DFT results

According to TASK, monoclinic ScY2AlN4 (space group P2/m) (remark: doubtful) has an effective mass of electrons of 0.31 m₀.
According to HSE06 hybrid DFT, tetragonal Li2CaSiSe4 (space group I-4) (remark: without LO-TO splitting) has an ω_max(Γ) of 419 cm-1.
According to PBEsol+DMFT, cubic ZrNbAl4 (space group F-43m) has a largest long-lived d-shell local moment in the paramagnetic state of 0.088 μ_B, a max. d-shell μ_inst of 1.746 μ_B and a quasiparticle mass enhancement factor m*/m_b of 1.044.
According to r²SCAN+D3(BJ), SrCuO2 (space group Cmcm) (+1.2% shear strain between [010] and [001]) has an electronic density of states near the Fermi level (within about 0.2 eV) of 0.167 states/eV per atom, a strain energy per atom of 0.505 meV/atom and a tangential stress of 0.961 GPa.
At the evGW0@r²SCAN level, rhombohedral Mg5Se4Te (space group R3m) shows a theoretical bandgap energy of 3.3 eV.
According to SevenNet-l3i5 (machine-learned potential), NiIn2 (space group Fm-3m) (on the lattice of PdIn2) (remark: without LO-TO splitting) has an ω_max(Γ) of 92 cm-1.
According to AM05, orthorhombic Ta2MnVPt4 (space group Cmmm) has a magnetic moment per atom of 0.3 Bohr magnetons per atom.
At the HSE06 hybrid DFT level, cubic TaNi2Al (space group Fm-3m) shows a heat of formation of -0.5 eV atom⁻¹.